First-principles data

| compound | symmetry | functional | formation energy [eV per atom] |
|---|---|---|---|
| Sc5Mn4Pd | P4/mmm, No. 123 | MACE-MPA-0 (machine-learned potential) | -0.15 |